First-principles data

perturbation theory (r2SCAN) predicts that cubic Au3La3Sb4 (space group I-43d) (temperature: 300, bands: hse06, carriers: electrons, doping: 19) has an electronic relative permittivity εel provided to AMSET of 22.7.
r2SCAN+rVV10 predicts that trigonal Mo3V2O14 (space group P3) has a shear modulus μ of 32 GPa and a Young's modulus of 83 GPa.
DFT-r2SCAN gives rhombohedral TiCrN2 (space group R-3m) a shear modulus μ of 193 GPa and a Young's modulus of 471 GPa.
DFT-r2SCAN gives rhombohedral Ta2Li2TeO9 (11-23) (space group R3c) a γ_surf of 1.3 J/m².
DFT-HSE06 gives PtSiS (space group P213) a calculated minimum direct band gap of 2.23 eV.
DFT-HSE06 predicts that monoclinic SnZr3O8 (space group Pc) has a calculated band gap of 5.1 eV.
DFT-r2SCAN predicts that hexagonal WC (20-21) (space group P-6m2) has a γ_surf of 3.9 J/m². In experiments on WC (P-6m2), the mean surface energy is 2.8 J/m².
DFT-r2SCAN gives tetragonal GaCd2CuTe4 (space group I-4) an ε_elec from r2SCAN of 9.39.